Crystal; Symmetry; System; Theory; Remark; Result
an extra La atom in amorphous Nb2O5; -; Fermi level at mid-gap; r²SCAN+rVV10 on r²SCAN geometries; "not checked against measurements; a learned potential made the glass"; charge state with the lowest formation energy 3 e
an extra Co atom in amorphous sp²-bonded BN; -; Fermi level at mid-gap; PBEsol on r²SCAN geometries; "not checked against measurements; the glass is a bond-switching model; no lower charge was tried; the guest binds to a flaw of the glass in some cells"; charge state with the lowest formation energy -1 e
silicon carbide (SiC); F-43m, no. 216; He_i at the 90° C-core Shockley partial, Burgers vector 1/6⟨112⟩, line along ⟨110⟩, glide plane (111), core structure: glide set, with the double-period reconstruction, one defect per 12.3 Å of line; HSE06 on r²SCAN geometries; not checked against measurements; "thermodynamically stable defect charge state at the core, midgap Fermi level 0.00 e; most stable charge state in the bulk with the Fermi level at mid-gap 0.00 e"